DFT results

PKU-5 (Al4B6O15), F on O's site, site 9b at 0.17 0.8 0.9, in the growth that favours it most | r2SCAN with HSE06 band edges | defect formation energy with E$_{F}$ halfway between the VBM and CBM 1.68 eV
Cu3VTe2Se2 (Cmm2), (010) surface, ending in half a plane of Cu over Se, from the bulk band edges | HSE06 hybrid DFT | ionization potential (IP) 4.62 eV
CrFeCoGe(010) (#44), CrFeCoGe-terminated, with CrFeCoGe beneath | r2SCAN meta-GGA | work function Φ 4.81 eV
rock-salt CaO (Fm-3m), N on O's site | r2SCAN with HSE06 band edges | number of unpaired electrons (q = +1) 2 | number of unpaired electrons (q = 0) 1 | number of unpaired electrons (q = -1) 0.00
galaxite (MnAl$_{2}$O$_{4}$), (110) face, terminated by half a plane of Al, with O beneath, from the bulk band edges | r2SCAN+U | EA 2.05 eV
Ti$_{3}$Pt$_{5}$(101) (#72), TiPt-terminated, with TiPt$_{3}$ beneath | r2SCAN meta-GGA | work function Φ 4.68 eV
Ba3AlF9 (Pnma), S on F's site, site 4c at 0.36 0.25 0.65 | r2SCAN with HSE06 band edges (remark: further charges may be stable) | number of unpaired electrons (q = +3) 0.00 | number of unpaired electrons (q = +1) 0.00 | number of unpaired electrons (q = 0) 1 | number of unpaired electrons (q = -1) 0.00
diamond cubic Si (#227), substitutional B atom paired with a substitutional N atom | HSE06 hybrid DFT (remark: shallow levels aren't counted) | highest stable charge state q$_{max}$ 0 e | lowest stable q -1 e
RhGeTe$_{3}$ (#148), Sb dopant on a Te site, under the most favorable growth conditions for the defect | r2SCAN+rVV10 with HSE06 band edges | formation energy (charge 0, Fermi level at VBM) 1.22 eV | formation energy (charge -1, Fermi level at VBM) 1.30 eV
CuZn2AlS4 (I-42m), S vacancy | r2SCAN with HSE06 band edges | zero-phonon line for electron capture in charge state +2 1.88 eV | d$_{FC}$ (electron capture, initial charge state +2) 1.20 eV | average phonon energy for electron capture in charge state +2 15 meV | lower-bound Huang-Rhys factor for capture of an electron by the defect with charge +2 82.2 | classical activation energy for non-radiative electron capture by a centre of charge +2 0.10 eV | luminescence peak if a centre of charge +2 captures an electron radiatively 0.69 eV
La$_{0.7}$Ca$_{0.3}$Mg$_{2}$Ni$_{9}$ (#166), random solid solution | r2SCAN meta-GGA | mixing enthalpy ΔH$_{mix}$ 0.7 meV/atom | interaction parameter Ω 0.042 eV per shared site | total spin moment per atom 0.28 μB per atom | calculated density 7.14 g cm⁻³ | relative volume of mixing ΔV$_{mix}$/V$_{Vegard}$ 0.0 %
Cu$_{2}$MoSe$_{4}$ (#111), self-trapped hole polaron | r2SCAN+rVV10 (remark: no self-trapped carrier was found) | polaron self-trapping energy 0.00 eV
Ba$_{0.65}$Ca$_{0.35}$WO$_{4}$ (#15), random solid solution | HSE06 hybrid DFT | computed energy band gap 6.08 eV
Sr$_{2}$CuGaO$_{3}$S (#129), O-on-S antisite defect | r2SCAN with HSE06 band edges | (0/-2) transition level above the valence band 1.48 eV | (0/-2) transition level below the conduction band 0.58 eV
Cu$_{2}$MgO$_{4}$ (#88) | r2SCAN meta-GGA | V/N 9.6 Å^3/atom
chalcostibite CuSbS$_{2}$, Mg dopant on a Cu site, under the most favorable growth conditions for the defect | r2SCAN+rVV10 with HSE06 band edges | defect formation energy with E$_{F}$ halfway between the VBM and CBM 0.80 eV
IrV$_{3}$O$_{9}$ (#15), vanadium-on-Ir antisite defect, under the most favorable growth conditions for the defect | r2SCAN with HSE06 band edges (remark: further charges may be stable) | defect formation energy with E$_{F}$ halfway between the VBM and CBM 0.03 eV
AgOs$_{2}$O$_{2}$Br$_{6}$ (#8) | r2SCAN+rVV10 | repeat distance per layer in the bulk 6.20 Å | closest atomic contact between neighboring layers 3.42 Å
2H-WSe$_{2}$, P dopant on a Se site paired with a Se vacancy | HSE06 hybrid DFT | binding energy (Fermi energy at the valence band edge, energy released on pairing) 0.14 eV | binding energy (Fermi energy at mid-gap, energy released on pairing) 0.02 eV | binding energy (neutral defects, energy released on pairing) 0.14 eV
zinkosite (ZnSO$_{4}$), neutral Zn vacancy, Zn-rich growth conditions | r2SCAN meta-GGA | formation energy without structural relaxation 7.65 eV | change in total magnetic moment 0.0 μB
diamond-cubic Ge, substitutional Ga atom paired with a substitutional Si atom | HSE06 hybrid DFT (remark: shallow levels aren't counted) | q (only stable state) -1 e
ordered CdTe$_{0.5}$Se$_{0.5}$ (#115), vanadium dopant on a Cd site | r2SCAN+rVV10 with HSE06 band edges (remark: further charges may be stable) | number of unpaired electrons (q = +1) 2 | number of unpaired electrons (q = 0) 3
InGaZnO$_{4}$ (#10), Sn dopant on a Ga site paired with an O vacancy, chemically ordered alloy | HSE06 hybrid DFT | spin magnetic moment in the +3 charge state 0 μB | spin magnetic moment in the +1 charge state 0 μB
Ba$_{2}$SrAs$_{4}$(101) (#43), terminated by 2 As, with Sr beneath, from the bulk band edges | HSE06 hybrid DFT | ionization potential (IP) 4.15 eV